Computed values

With PBEsol, we obtain for neutral hydrogen in an interstitial position (H_{i}) in BaSrSe2O6 (R-3) (30-atom cell) a net spin moment of the cell of 1 μB. Calculations on a molybdenum substitutional on tungsten (Mo_{W}) (site 2 of 2) in WIrRh2 (Amm2) (1 in 8) with r2SCAN yield a lattice constant a of 4.361 Å, a lattice constant b of 5.484 Å, a lattice constant c of 9.478 Å, a mean distance from the doped site to its 12 nearest neighbours of 2.716 Å and a change in volume per atom of -0.038 %. Calculations on a (110)-oriented MgScRhZn surface (F-43m) (6.8 Å film) with BEEF-vdW yield a calculated band gap of 0.00 eV. With r2SCAN, we obtain for a (100)-oriented CdSnZn2Te4 surface (C2/m) (20.5 Å film) a work function of 4.54 eV.